the reaction Mo(CH2CHCHCH2)3* + O* → Mo(CH2CHCHCH2)2(CH2CHCCH2)* + OH* on Mo(110) by harmonic transition-state theory on r²SCAN+rVV10//rev-vdW-DF2 (remark: the same calculation in rev-vdW-DF2 missed its lab check on barriers; the barrier may be far too high, as the path may not begin at the reactant's lowest pose) => log10 of the forward rate coefficient in s⁻¹ per surface site at 200 °C, for unit coverages of the reactants -12.6, log10 of the forward rate coefficient in s⁻¹ per surface site at 300 °C, for unit coverages of the reactants -8.1, log10 of the forward rate coefficient in s⁻¹ per surface site at 400 °C, for unit coverages of the reactants -5.0, log10 of the reverse rate constant in s⁻¹ at 300 °C, per site at unit coverages -1.0
ZnO (P63mc) with P on 6.25% of the Zn sites (2.6×10²¹ cm⁻³), periodic array of neutral dopants, at the undoped r2SCAN lattice, site symmetry m, no spin-orbit coupling by r²SCAN (remark: not checked against measurements) => doping-induced shift of the lowest level of the split conduction band edge -1.542 eV, CB-edge spectral weight in the lowest split level 11 %, shift of the second-lowest split CBM level upon doping 0.564 eV, Bloch spectral weight of the next-to-lowest level of the split CB edge 67 %
intermediate in the aqueous cleavage of the Ti-O bond of TiF3-OSi(OH)3 (a cluster model of a silicate of Ti) by F⁻, 3 further explicit waters, etchant at 1 mol/L, a path on which the metal first binds the new group; at this point: with the bond whole and a new group other than water on the metal by B3LYP-D4/C-PCM => Ti–O_LG distance (LG: leaving group) 2.411 Å
monoclinic ZrO2, C interstitial, net spin 1 μB at charge -1 and 0 μB at charge -2, in a metastable form at charge -2 by HISS + one-dimensional multiphonon theory with HSE06 coupling (remark: one charge is never the lowest (negative U); such values missed their lab check badly, and real capture can be far faster) => direct nonradiative multiphonon electron capture cross section at room temperature, initial charge state -1 9.5e-18 cm²
aqueous Si(SiH3)3–Cl + H3O⁺ acid hydrolysis reaction (Si–Cl cleavage, cluster model of Si following a halogen etch), 1 further explicit water, etchant at 1 mol/L, direct path with no adduct by PBE0-D3(BJ)/SMD//B3LYP-D4 (remark: this method missed its lab check; rough, as its top isn't a saddle; with so few waters the barrier may be far off) => effective activation Gibbs energy at 25 °C (maximum rise above the lowest preceding minimum, reactants included) 120.1 kJ mol⁻¹, log₁₀(k_TST/s⁻¹) per bond (25 °C, [etchant] = 1 M) -8.2
O_i in a-InGaZnO4, at a site where it rests at charge 0 as a peroxide ion, with O bonded to Ga at 1.86 Å, and O bonded to Zn at 2.01 Å, In at 2.15 Å by DD-PBE0 (remark: a learned potential made the glass; not checked against measurements, and a related check on crystals missed; one site in one model; includes a lasting rearrangement of the glass) => (2−/0) level's depth below the conduction band minimum 1.52 eV
interstitial H in amorphous In-Ga-Sn-Zn oxide (In:Ga:Sn:Zn = 2:1:1:2), 145-atom sample no. 1 by HSE06 (relaxed in HSE06) + transition-state theory with r²SCAN prefactors (remark: a learned potential made the glass; the activation energy is too high, to judge by measurements on In-Ga-Zn oxides) => activation energy of the defect's diffusivity at charge +1, 100 to 400 °C 1.35 eV, log10 of the frequency factor D0 for diffusion in cm²/s, charge +1, 100–400 °C -1.2
V_O–NH complex near the m-HfO2(001)/a-SiO2 interface, 6.2 Å into the amorphous SiO2 from interface 1 by HSE (remark: one site in one model; not checked against measurements) => NH-radical binding energy (bound if >0), q = +1 before and after binding 5.30 eV, NH-radical binding energy (bound if >0), q = 0 before and after binding 5.72 eV, binding energy (positive if bound) relative to a free NH radical (Fermi level at the CBM of monoclinic HfO2) 5.72 eV
4H-SiC, Pt replacing Si, 4H polytype, charge +1, spin 1/2, on the hexagonal site of Si, about Cs symmetry, nucleus: C with 4 Si at 1.87 to 1.89 Å, 4.77 Å from the atom with the most spin, mean of 2 alike by PBEsol on HSE06 geometries => A_iso(¹³C) 13.1 MHz, b(¹³C) (where A∥ = a + 2b) 1.99 MHz, site spin magnetisation (Voronoi-cell integration) 0.020 electrons
Mo(110)/w-Al0.67Sc0.33N(0001)/Mo(110) capacitor in short circuit, 8 cation planes thick, ordered alloy with zigzag chains of the rarer cation, bcc Mo strained to fit the film, abrupt single-domain model, with 1/3 H added for each outermost cation at its top interface, polarized toward the top interface by TASK on r²SCAN+rVV10 geometries (remark: not checked against measurements) => electron barrier shift ΔΦe at the upper interface (nonstoichiometric minus stoichiometric) -0.04 eV
tetragonal P42/nmc Hf0.5Zr0.5O2 with Y and P substituting 3.12% and 3.12% of the cations, respectively, stress-free, one quasi-random Hf15Zr15YPO64 cell by HSE (remark: not checked against measurements) => calculated bandgap (counting any defect levels) 5.93 eV
amorphous GaZnO_x (Ga/Zn = 1/5), Zn atom (neighbours O at 1.93, 1.97 and 2.04 Å; nearest metal Zn at 2.75 Å; 2.04 Å from the defect) at an O vacancy holding one H (charge 0; as H on metal; the missing O was bonded to 4 Zn; nearest metals Zn at 2.0 Å, Zn at 2.0 Å, Zn at 2.1 Å, Zn at 2.3 Å and Zn at 3.5 Å) by LAK on r²SCAN geometries (remark: not checked against measurements; a learned potential made the glass; it may ionize in a larger cell; the isotropic part lacks core polarization; this form is never the stable one in HSE06) => contact hyperfine coupling to the Zn-67 nucleus 297 MHz, smallest-magnitude principal value of the ⁶⁷Zn hyperfine tensor 284 MHz, ⁶⁷Zn hyperfine coupling Ayy (intermediate-magnitude principal value) 288 MHz, principal ⁶⁷Zn HFCC (largest in magnitude) 318 MHz
H-terminated Si(111) (one H per top-layer Si atom), S atom (in ClOS; bonded to O and Cl) of reacted SOCl2 (split into ClOS (on Si) and Cl (on Si)), coverage 0.87 per nm² by PBEsol ΔSCF on r²SCAN+rVV10 geometries (remark: not checked against measurements; other products may be lower; less sure, as electrons probably drifted into a level that the hole pulls down) => S 2p3/2 XPS peak shift on the binding-energy scale (zero at S bonded to O and 2 Cl in gas-phase SOCl2) -4.86 eV
bond scission of adsorbed OC(O)CHC(O)O that gives OC(O)CHCO* and O* on platinum (111) by r²SCAN+rVV10//rev-vdW-DF2 (remark: not checked against measurements) => reaction energy at infinite separation of the adsorbed species 0.04 eV
Mo2C in #60, Fe solute, rich limits set by the pure elements or spontaneous vacancies, ignoring other compounds by RPBE on r²SCAN geometries (remark: not checked against measurements) => activation energy for interstitial diffusion at equilibrium under Mo-rich conditions, referenced to the most stable site 3.66 eV, activation energy for interstitial diffusion at equilibrium under C-rich conditions, referenced to the most stable site 3.93 eV
polar orthorhombic (Pca21) Hf0.5Zr0.5O2 with Sr on 6.25% of the cation sites and Ta on 12.5% of the cation sites, stress-free, one quasi-random Hf13Zr13Ta4Sr2O64 cell by r²SCAN+rVV10 (remark: not checked against measurements) => direction-averaged optical permittivity 4.92
NH/TiN(111) (1 ML, bulk-continuation N sites), O atom (in CO2; bonded to C; accepting 2 H bonds from N) of reacted CO2 (turned into CHNO2 (with NH from the slab, on Ti)), coverage 1.08 per nm² by r²SCAN+rVV10 (remark: an idealized termination; other products may be lower) => length of the O–C bond 1.23 Å, closest H···acceptor contact distance in hydrogen bonds received from N–H groups 2.00 Å, height h above the top non-H atom of the adsorbate-free slab 2.0 Å
amorphous GaZnO_x (Ga/Zn = 1/1), O atom (bonded to 2 Ga and 2 Zn; 3.57 Å from the defect) at an O vacancy with one H 2.5 Å away (charge -1; as H on metal; the missing O was bonded to 1 Ga and 2 Zn; the metals nearest to the vacant site are Ga at 1.6 Å, Zn at 1.7 Å, Zn at 2.2 Å, Ga at 2.9 Å and Ga at 3.3 Å) by HSE06 on r²SCAN geometries (remark: such values missed their lab check; a learned potential made the glass; metals trap two of the electrons) => ¹⁷O C_Q -3.28 MHz
the reaction Co(acac)2* + H* → Co(acac)* + Hacac* on Co/Si-terminated CoSi2(110), Hacac: acetylacetone (enol), acac: acetylacetonate by optB88-vdW//rev-vdW-DF2 (remark: the same calculation in rev-vdW-DF2 missed its lab check; a lower path, on which other bonds change too, may exist; only an estimate, as no saddle converged) => activation energy relative to the separately adsorbed reactants 2.11 eV
gas-phase protolysis Ti(N(CH3)2)2Cl2 + HCl → Ti(N(CH3)2)Cl3 + HN(CH3)2 by r²SCAN-D4//ωB97X-D3(BJ) (remark: the same calculation in ωB97M-V missed its lab check on transition metals' reaction enthalpies) => ΔrH(298 K) -51.2 kJ mol⁻¹
amorphous In-Ga-Zn oxide (In:Ga:Zn = 1:4:1), Ga atom (bonded to 4 O; 2.44 Å from the defect) at interstitial H (charge -1; as a hydroxyl; nearest metals Ga at 2.4 Å, In at 2.7 Å, Ga at 3.0 Å, Ga at 3.3 Å and Ga at 3.4 Å) by LAK on r²SCAN geometries (remark: such values missed their lab check; a learned potential made the glass; metals trap two of the electrons, and in HSE06 such forms are almost never as stable as charge +1; includes a lasting rearrangement of the glass; the sign means little, as η is near 1) => C_Q (e²qQ/h) of ⁷¹Ga 13.7 MHz
AlN, C replacing N, charge +5, C relaxed off the site, like an interstitial beside a vacancy, no free-carrier scattering, 1e20 defects/cm³ by PBEsol (partly with r²SCAN force constants) + T-matrix and Boltzmann transport (remark: the same calculation in r2SCAN missed its lab check on dopants that give free carriers) => average phonon-defect scattering rate at 2 THz due to the mass difference only 0.00070 ns⁻¹, average phonon-defect scattering rate at 3 THz due to the mass difference only 0.0035 ns⁻¹, average phonon-defect scattering rate at 4 THz due to the mass difference only 0.011 ns⁻¹, average phonon-defect scattering rate at 6 THz due to the mass difference only 0.066 ns⁻¹, average phonon-defect scattering rate at 8 THz due to the mass difference only 0.25 ns⁻¹, average phonon-defect scattering rate at 12 THz due to the mass difference only 0.16 ns⁻¹
amorphous InGaO_x (In/Ga = 1/1), Ga atom (bonded to 4 O; to 5 O without the defect; 2.22 Å from the defect) at an O vacancy (charge +2; the missing O was bonded to 1 In and 2 Ga; nearest metals Ga at 2.2 Å, Ga at 2.3 Å, In at 2.5 Å, Ga at 2.8 Å and Ga at 3.6 Å) by r²SCAN (remark: such values missed their lab check; a learned potential made the glass) => C_Q (e²qQ/h) of ⁷¹Ga -29.9 MHz, quadrupole asymmetry parameter η 0.21
gas-phase ion-pair formation e⁻ + PMe2(SiMe3) → PMe2⁻ + SiMe3⁺ + e⁻ by CCSD(T)//ωB97X-D3(BJ) (remark: not checked against measurements) => minimum energy thermochemically required for the reaction at 0 K 8.72 eV